Calculated properties

## rutile ZnF₂ [P4₂/mnm, #136], +1.6% biaxial strain in the (001) plane
DFT-LDA results
remark: doubtful
directionally averaged hole effective mass (harmonic mean): 1.642 mₑ

## In2ClBr [P4/mmm]
r2SCAN meta-GGA results
directionally averaged hole effective mass (harmonic mean): 0.303 mₑ

## Ba₃Pb₂O₇ [I4/mmm, #139]
DFT (PBE) results
remark: doubtful
directionally averaged hole effective mass (harmonic mean): 1.680 mₑ

## PbCdS₂ [P3m1, #156], on the lattice of PbCdSe2
rSCAN results
remark: doubtful
directionally averaged hole effective mass (harmonic mean): 0.907 mₑ

## Li₂TaNbO₆ [R3̄, #148]
vdW-DF results
directionally averaged hole effective mass (harmonic mean): 1.862 mₑ
G_Hill: 94.15 GPa
VRH Young's modulus: 229.8 GPa
elastic stiffness c11: 253.8 GPa
elastic stiffness c12: 45.98 GPa

## Ba₂TiSnO₆ [P4/mmm, #123], +1.5% uniaxial strain along [100]
DFT (PBEsol) results
remark: doubtful
directionally averaged hole effective mass (harmonic mean): 1.092 mₑ

## PbGeTi₂O₆ [P4/mmm, #123]
DFT (PBE) results
directionally averaged hole effective mass (harmonic mean): 0.408 mₑ

## Al₅InGa₂Sb₂As₆ [Pm, #6]
PBE+D4 results
directionally averaged hole effective mass (harmonic mean): 0.292 mₑ

## PbZrO3 [Amm2], -3% biaxial strain in the (001) plane, other dimensions held
vdW-DF results
directionally averaged hole effective mass (harmonic mean): 0.573 mₑ

## Li₂TaSbO₆ [R3̄, #148]
AM05 results
directionally averaged hole effective mass (harmonic mean): 2.211 mₑ
G_Hill: 98.00 GPa
VRH Young's modulus: 239.7 GPa
elastic stiffness c11: 269.0 GPa
elastic stiffness c12: 52.36 GPa

## YGaAlN3 [C2/m]
DFT (PBEsol) results
remark: doubtful
directionally averaged hole effective mass (harmonic mean): 0.683 mₑ

## NaAgSc₂S₄ [C2/m, #12], at 1 GPa
DFT (PBEsol) results
directionally averaged hole effective mass (harmonic mean): 0.489 mₑ

## SnGe₃Si₂N₈ [Pm, #6], +2.25% shear strain between [001] and [010]
r2SCAN+rVV10 results
remark: doubtful
directionally averaged hole effective mass (harmonic mean): 1.823 mₑ

## Cd2Zn8S8TeSe [Pm], -1.5% uniaxial strain along [100]
DFT (PBEsol) results
directionally averaged hole effective mass (harmonic mean): 0.323 mₑ
energy relative to the unstrained structure: 1.196 meV per atom
uniaxial stress σ (positive in tension): -1.114 GPa

## alpha-Si₃N₄, -0.75% biaxial strain in the (0001) plane
GFN1-xTB (tight binding) results
remark: doubtful
directionally averaged hole effective mass (harmonic mean): 2.521 mₑ

## SnGe2Te3 [P-3m1]
DFT (PBE) results
remark: doubtful: the gap is so narrow that the bands may be inverted
directionally averaged hole effective mass (harmonic mean): 0.031 mₑ

## YAlO₃ [R32, #155], +2.4% uniaxial strain along [1-100]
r2SCAN meta-GGA results
remark: doubtful
directionally averaged hole effective mass (harmonic mean): 1.707 mₑ

## NiSnNb₂O₈ [C2/m, #12], +0.5% biaxial strain in the (001) plane
PBE+U results
directionally averaged hole effective mass (harmonic mean): 1.473 mₑ
maximum spin magnetic moment on a single atom: 1.747 Bohr magnetons

## Cs₂AgSbBr₆ double perovskite
DFT (PBEsol) results
directionally averaged hole effective mass (harmonic mean): 0.312 mₑ

## AlB₃N₃P [P3m1, #156]
r2SCAN+D3(BJ) results
directionally averaged hole effective mass (harmonic mean): 0.254 mₑ

## SnSiO4 [Pmmm], at 20 GPa
DFT (PBE) results
directionally averaged hole effective mass (harmonic mean): 1.569 mₑ

## Sc₇AlN₈ [Fmm2, #42]
DFT-LDA results
directionally averaged hole effective mass (harmonic mean): 0.363 mₑ

## SnSi₉ [I4̄, #82]
DFT-LDA results
directionally averaged hole effective mass (harmonic mean): 0.215 mₑ

## Ge3SO6 [Cmcm], at 2 GPa
DFT (PBE) results
remark: doubtful
directionally averaged hole effective mass (harmonic mean): 2.300 mₑ